DFT results

crystal  symmetry  system  functional  remark  ω_max(Γ) [cm⁻¹]
Zr₆C  P3̄1m  -  HSE06  without LO-TO splitting  563
VSnPtTe₆  Cm  -  MACE-MPA-0 (machine-learned potential)  without LO-TO splitting  176
NaAg2PCl6  R3  -  SevenNet-0+D3(BJ) (machine-learned potential)  without LO-TO splitting  446
MoCr₂InB₄  Pmmm  -  PBEsol  without LO-TO splitting  877
LuAu₂  P6/mmm  +3.6% uniaxial strain parallel to [0001]  PBEsol  without LO-TO splitting  159
Mg₂InN  R3̄m  -  BEEF-vdW  without LO-TO splitting  463
Co2NiSn  P4/mmm  -  HSE06  doubtful: it relaxed to a cell whose proportions differ from the given one's by over 8%; without LO-TO splitting  250
Sn₂ZrPbO₆  P4mm  -  MACE-MPA-0 (machine-learned potential)  without LO-TO splitting  680